DFT results

Q: What does r2SCAN give for P trapped at a vacancy of Al in Mo3Al (space group Pm-3n) (P next to 12 Mo)?
A: The shortest phosphorus-molybdenum distance is 2.74 Å and the P offset from the closest perfect-lattice Al position (a vacancy) is 0.00 Å.